First-principles data

Sn⁻ formation from gaseous Sn(CF₃) by electron attachment with loss of neutral CF₃ by ωB97M-V//ωB97X-D3(BJ) (remark: not checked against measurements) => thermochemical onset at 0 K 1.25 eV
gas-phase dissociative ionization e⁻ + SnMe(NMe2) → Sn(NMe2) + CH3⁺ + 2 e⁻ by r2SCAN-D4//ωB97X-D3(BJ) (remark: not checked against measurements) => thermochemical onset at 0 K 12.39 eV